First-principles data

InAm2NbO7 (Imma) by r2SCAN → 5s-projected electron count per In site in the occupied bands 0.5, occupied In 5s band center relative to the valence band maximum -6.59 eV, 5p-projected electron count per In site in the occupied bands 0.7, occupied In 5p band center relative to the valence band maximum -5.11 eV, 6d-projected electron count per Am site in the occupied bands 1.1, occupied Am 6d band center relative to the valence band maximum -4.92 eV